Simulation summary

Crystal  Symmetry  Theory  Remark  Energy of formation [eV per atom]
Cu2Co8Ni  C2/m  DFT-HSE06  doubtful: the cell isn't fully relaxed  -0.10